DFT results

Crystal  Symmetry  Method  Result
GaAlSe3  R32  r²SCAN  single-crystal elastic constant C13 43.03 GPa; single-crystal elastic constant C33 144.1 GPa; single-crystal elastic constant C44 24.86 GPa; Poisson's ratio (Voigt–Reuss–Hill average) 0.316; longitudinal wave velocity of the polycrystalline aggregate 4.843 km/s; polycrystalline shear wave velocity 2.510 km/s
Zn4Se3Te  P3m1  PBEsol  single-crystal elastic constant C13 34.72 GPa; single-crystal elastic constant C33 116.7 GPa; single-crystal elastic constant C44 21.94 GPa; Poisson's ratio (Voigt–Reuss–Hill average) 0.307; longitudinal wave velocity of the polycrystalline aggregate 4.173 km/s; polycrystalline shear wave velocity 2.203 km/s
Na5H4F  R-3m  PBEsol  single-crystal elastic constant C13 12.23 GPa; single-crystal elastic constant C33 58.60 GPa; single-crystal elastic constant C44 20.98 GPa; Poisson's ratio (Voigt–Reuss–Hill average) 0.185; longitudinal wave velocity of the polycrystalline aggregate 5.784 km/s; polycrystalline shear wave velocity 3.594 km/s
CaInSe2  P4/mmm  LDA  single-crystal elastic constant C13 36.86 GPa; single-crystal elastic constant C33 103.5 GPa; single-crystal elastic constant C44 14.38 GPa; Poisson's ratio (Voigt–Reuss–Hill average) 0.324; longitudinal wave velocity of the polycrystalline aggregate 4.157 km/s; polycrystalline shear wave velocity 2.122 km/s
ZrGe4SiN8  R3m  PBEsol  single-crystal elastic constant C13 114.6 GPa; single-crystal elastic constant C33 387.6 GPa; single-crystal elastic constant C44 126.3 GPa; Poisson's ratio (Voigt–Reuss–Hill average) 0.248; longitudinal wave velocity of the polycrystalline aggregate 8.107 km/s; polycrystalline shear wave velocity 4.695 km/s
MgY2HfO6  R-3  PBEsol  single-crystal elastic constant C13 39.43 GPa; single-crystal elastic constant C33 125.1 GPa; single-crystal elastic constant C44 48.79 GPa; Poisson's ratio (Voigt–Reuss–Hill average) 0.245; longitudinal wave velocity of the polycrystalline aggregate 5.710 km/s; polycrystalline shear wave velocity 3.320 km/s
ZrTaFeAl3  R3m  PBEsol  single-crystal elastic constant C13 83.31 GPa; single-crystal elastic constant C33 268.9 GPa; single-crystal elastic constant C44 100.6 GPa; largest on-site spin moment 1.669 Bohr magnetons; Poisson's ratio (Voigt–Reuss–Hill average) 0.226; longitudinal wave velocity of the polycrystalline aggregate 6.147 km/s
BaAg2SiSe4  I-42m  HISS  single-crystal elastic constant C13 33.63 GPa; single-crystal elastic constant C33 46.27 GPa; single-crystal elastic constant C44 18.17 GPa; Poisson's ratio (Voigt–Reuss–Hill average) 0.338; longitudinal wave velocity of the polycrystalline aggregate 3.490 km/s; polycrystalline shear wave velocity 1.725 km/s
InAl5As3P3  P3m1  PBEsol  single-crystal elastic constant C13 40.88 GPa; single-crystal elastic constant C33 147.2 GPa; single-crystal elastic constant C44 34.08 GPa; Poisson's ratio (Voigt–Reuss–Hill average) 0.278; Vickers hardness (empirical model) 5.946 GPa; longitudinal wave velocity of the polycrystalline aggregate 6.046 km/s
ZrSn2SSe5  P3m1  rVV10  single-crystal elastic constant C13 15.61 GPa; single-crystal elastic constant C33 35.51 GPa; single-crystal elastic constant C44 8.04 GPa; Poisson's ratio (Voigt–Reuss–Hill average) 0.276
NaIrS2  R3m  PBEsol  single-crystal elastic constant C13 43.68 GPa; single-crystal elastic constant C33 90.58 GPa; single-crystal elastic constant C44 11.63 GPa; Poisson's ratio (Voigt–Reuss–Hill average) 0.338; longitudinal wave velocity of the polycrystalline aggregate 4.207 km/s; polycrystalline shear wave velocity 2.083 km/s
WNbGe2  P-6m2  PBEsol  single-crystal elastic constant C13 187.5 GPa; single-crystal elastic constant C33 305.6 GPa; single-crystal elastic constant C44 152.7 GPa; unscreened plasma energy averaged over polarisation directions 4.884 eV; ω_p (basal plane) 4.818 eV; ω_p ∥ c 5.012 eV